When a (105) slab of lanthanum oxytelluride (La₂O₂Te) (space group I4/mmm, no. 139) is calculated with r2SCAN+rVV10, the surface energy is 0.93 J/m².
When MgZn₂N₂ (space group C2/c, no. 15) is calculated with DFT (r2SCAN), the formation energy is -0.29 eV per atom.
We ran r2SCANh on SrSnAs₂ (space group I4/mcm, no. 140) and found that its volume is 26.2 Å³ per atom.
We ran DFT (PBE) on the (001) surface of Sc2Zr3Te10 (space group C2/m) and found that its surface energy is 0.04 J/m².
When Li₄BrCl₃ (space group Pm-3m, no. 221) is calculated with DFT (r2SCAN), the density is 2.50 g/cm³ and the energy above competing phases is 14 meV/atom.
When nitrogen-doped ZnSe with a dopant concentration of 10^17.25 cm⁻³, grown at 1000 °C with anion share 0.25 and a hydrogen partial pressure of 10^0 bar is calculated with r2SCAN, the log10 of the holes per cm³ is 17.13 and the supersaturation is -0.448 eV.
We ran DFT (r2SCAN) on GdNiZn (space group P-62m, no. 189) and found that its formation energy is -0.38 eV per atom.
When ThCo₂B₂C (space group I4/mmm, no. 139) is calculated with DFT (r2SCAN), the formation energy is -0.42 eV per atom.
We ran DFT (r2SCAN) on LiFeP (space group P4/nmm, no. 129) and found that its density is 3.71 g/cm³, its energy above competing phases is -35 meV/atom, its cohesive energy is 3.81 eV/atom and its states at Fermi level is 0.11 per eV per atom.
We ran LDA on F on strained Si(111) (ε = +1%) (remark: counted from the hydrogen-terminated face) and found that its added surface stress is -0.354 N/m.
We ran DFT (r2SCAN) on SrPtP(100) (space group P2₁3, no. 198) and found that its work function is 3.48 eV.
When WSe₂ containing 10^20 Nb atoms/cm³, grown at 1100 °C and anion richness 0.9 (0 = anion-poor, 1 = anion-rich) is calculated with r2SCAN (remark: in holes, at the solubility limit), the log10 of the doping limit per cm³ is 20.80.